Computed values

Within PBEsol, Al3Pt3RhSi in R3, No. 146 is found to have a resistivity at 300 K of a square wire 8 nm wide of 88.9 μΩ cm.

RbLiCl2 in Cmcm was studied in HSE06, where its calculated least direct gap equals 6.55 eV.

AuSmS2 in R-3m, No. 166 was studied in r2SCAN, where its energy of formation equals -1.5 eV per atom.

Within HSE06, ScOBr in P4/nmm is found to have a calculated band gap of 4.9 eV.

PdPtCu2 in P-6m2 was studied in PBEsol, where its resistivity at 300 K equals 4 μΩ cm.

Al2Ni in Fm-3m, No. 225 was studied in r2SCAN, where its density equals 4.18 g/cm³, its energy above competing phases equals 89 meV/atom, its cohesive energy equals 4.39 eV/atom and its states at Fermi level equals 0.42 per eV per atom.

Within HSE06, RbBeAs in C2/m is found to have a static permittivity of 10.

Au3Ca5 in I4/mcm, No. 140 was studied in r2SCAN, from the optical spectrum, where its plasma energy of the free electrons equals 3.03 eV.

TiSe3 (titanium triselenide) in P21/m, No. 11 was studied in r2SCAN+rVV10, where its volume equals 22 Å³ per atom.

Within r2SCAN, Zr2SrBa2O7 in I4/mmm, No. 139 is found to have a volume of 16 Å³ per atom.

NiMn3Ti2C in P4/mmm, No. 123 was studied in r2SCAN, where its energy of formation equals 0.1 eV per atom.

TlLi3Se in I4/mmm, No. 139 was studied in PBE, where its energy of formation equals -0.8 eV per atom.